Simulation summary

C on O's site next to Si on Al's site in α-Al2O3 in R-3c (charge -1, C1 symmetry, local vibrational mode: the highest of 2, mainly a stretch of Si-C) was studied in DFT (r2SCAN) (remark: its lab check passed, but had no case like this), where its isotope shift of the harmonic wavenumber (³⁰Si in place of ²⁸Si at the defect's Si) equals -4.0 cm-1 and its isotope shift of the harmonic wavenumber (¹³C in place of ¹²C at the defect's C) equals -36.4 cm-1. Within DFT (r2SCAN), interstitial H paired with Zn at a substitutional site in diamond cubic Si in Fd-3m (charge -1, Cs symmetry, local vibrational mode: the 2nd highest of 2) (remark: less sure, as it changed much in a smaller cell) is found to have an isotope shift of the harmonic wavenumber (³⁰Si in place of ²⁸Si at a Si 1.50 Å from the defect's H) of -2.6 cm-1. Within DFT (r2SCAN), interstitial H paired with a C-on-Si antisite in 4H-SiC (4H polytype, charge +1, Cs symmetry, local vibrational mode: the 3rd highest of 6) (remark: may lie within the host's longitudinal optical band) is found to have an isotope shift of the harmonic wavenumber (D in place of the defect's H) of -6.9 cm-1, a harmonic H/D wavenumber ratio (D in place of the defect's H) of 1.007 and an isotope shift of the harmonic wavenumber (¹³C in place of ¹²C at the defect's C) of -14.8 cm-1. Within DFT (r2SCAN), Ge on Ga's site next to interstitial N in wurtzite GaN in P63mc (charge 0, Cs symmetry, local vibrational mode: the 3rd highest of 5) is found to have an isotope shift of the harmonic wavenumber (¹⁵N in place of ¹⁴N at the defect's N) of -25.1 cm-1. C on Si's site next to interstitial Li in alpha-quartz SiO2 in P3221 (charge 0, C1 symmetry, local vibrational mode: the 2nd highest of 3, mainly a stretch of O-C, in a phonon gap) was studied in DFT (r2SCAN) (remark: its lab check passed, but had no case like this), where its isotope shift of the harmonic wavenumber (¹³C in place of ¹²C at the defect's C) equals -18.3 cm-1 and its isotope shift of the harmonic wavenumber (¹⁸O in place of ¹⁶O at an O 1.41 Å from the defect's C) equals -11.9 cm-1. A Mg-on-Zn substitution in wurtzite ZnO in P6$_{3}$mc (charge 0, C3v symmetry, local vibrational mode: the highest of 2, 2-fold degenerate, in a phonon gap) was studied in DFT (r2SCAN) (remark: its lab check passed, but had no case like this), where its isotope shift of the harmonic wavenumber (²⁶Mg in place of ²⁴Mg at the defect's Mg) equals -4.8 cm-1. Within DFT (r2SCAN), a C-on-Si substitution paired with a C-on-Si substitution in β-Si$_{3}$N$_{4}$ (charge -4, C1 but nearly Cs symmetry, local vibrational mode: the highest of 5 found about its light atoms, an asymmetric N-C-C stretch) (remark: the structure may be metastable in r2SCAN; further local modes may be missing) is found to have an isotope shift of the harmonic wavenumber (¹³C in place of ¹²C at both of the defect's C) of -64.4 cm-1 and an isotope shift of the harmonic wavenumber (¹⁵N in place of ¹⁴N at an N 1.19 Å from the defect's C) of -19.0 cm-1. Within DFT (r2SCAN), a Sn-on-Hf substitution paired with a C-on-O substitution in baddeleyite-type HfO$_{2}$ (charge +2, at a 3-fold site of O, C1 symmetry, local vibrational mode: the 3rd highest of 3) (remark: its lab check passed, but had no case like this) is found to have an isotope shift of the harmonic wavenumber (¹³C in place of ¹²C at the defect's C) of -20.5 cm-1 and an isotope shift of the harmonic wavenumber (¹⁸O in place of ¹⁶O at an O 1.44 Å from the defect's C) of -8.8 cm-1. Within DFT (r2SCAN), an O-on-P substitution paired with a Cd-on-In substitution in cubic InP in F-43m (charge 0, C3v symmetry, local vibrational mode: the 2nd highest of 2, in a phonon gap) (remark: its lab check passed, but had no case like this; the structure may be metastable in r2SCAN) is found to have an isotope shift of the harmonic wavenumber (¹⁸O in place of ¹⁶O at the defect's O) of -10.0 cm-1.